Calculated properties

With HSE06, we obtain for WMoRhPt in Pmmm a lowest optical phonon at the zone centre (negative if imaginary) of 107.5 cm⁻¹.